{"compound": "hydroxylated (101) face of α-cristobalite SiO2 with 4.9 OH nm⁻² present as single silanols", "system": "band of the O-H stretch of hydrogen-bonded OH bonded to Hf and Si (one mode per cell) at the reacting site before the step O-HfCl3* + H2S → O-HfCl2(SH)* + HCl (earlier: HfCl4 binds at O-H and loses Cl as HCl), 1.6 nm² per periodic cell", "method": "GGA-PBEsol", "mean length of the bonds involved in the stretch [Å]": 0.998}
{"compound": "H-passivated Si(100)-2×1 surface made up of H–Si–Si–H dimers", "system": "band of the Si-H stretch of SiH bonded to three Si (2 modes per cell) at the reacting site before the step Si-H* + HfI4 → Si-HfI3* + HI, 1.2 nm² per periodic cell", "method": "GGA-PBEsol", "mean length of the bonds involved in the stretch [Å]": 1.506}